At the r2SCAN+rVV10 level, Cs6TeSO8F2 (space group F-43m) shows a calculated bandgap energy of 2.9 eV.